First-principles data

Q: What does DFT (LDA) give for V₂Rh₂In [I4/mmm]?
A: The V/N is 14.1 Å³ per atom.

Q: What does DFT-PBEsol give for HgAlSbSe [R3m]?
A: The ρ_calc is 6.136 g/cm^3, the mean nearest-neighbour distance is 2.549 angstrom, the a is 4.360 angstrom, the c-axis lattice parameter is 21.12 angstrom and the mean distance between the mercury site and the 4 closest atoms is 2.729 angstrom.

Task: estimate the optB88-vdW result for Pb₂GeMgTe₄ [Cmmm] (under 6 GPa pressure).
Answer: calculated Eg 0.00 eV

Q: What does rSCAN give for W2S3 [P21/m]?
A: The mean density of states in a window of roughly ±0.2 eV centred on EF is 0.314 states/eV per atom.

Task: estimate the SevenNet-0+D3(BJ) (machine-learned potential) result for HoSCl [Pmmn] (-0.75% uniaxial deformation along [001]).
Answer: V/N 25.3 Å³ per atom

Task: estimate the DFT-PBEsol result for rhombohedral BiAlO₃ [R3c] ((101̄0) plane strained biaxially by -1%).
Answer: strain-induced change in total energy 2.070 meV/atom and mean in-plane normal stress in the tension-positive convention -2.716 GPa

Q: What does DFT-r2SCAN give for Ti₇Mn₂ [C2/m]?
A: The formation energy per atom is -0.06 eV atom⁻¹.

Q: What does DFT-r2SCAN give for Nb2VPt [P42/mmc] (no spin)?
A: The calculated Eg is 0.00 eV.

Task: estimate the PET-OMat-S (machine-learned potential) result for Zr₃P [I4̄].
Answer: V/N 19.8 Å³ per atom

Q: What does DFT-PBEsol give for AgIn [R3̄m]?
A: The mean density of states in a window of roughly ±0.2 eV centred on EF is 0.362 states/eV per atom, the mean Fermi velocity ⟨vF⟩ is 11.60 10⁵ m/s and the total-energy difference E − E_P4mm is -1.50 meV/atom.

Task: estimate the r²SCANh result for SnPb₂TeO₄Br₂ [Amm2] ((100) plane strained biaxially by -2.4%).
Answer: calculated direct gap Eg,dir 2.513 eV

Q: What does r²SCAN-L give for Ca₂PtRhSi₂ [P2₁/m] ((001) plane strained biaxially by +0.75%)?
A: The mean density of states in a window of roughly ±0.4 eV centred on EF is 0.570 states/eV per atom.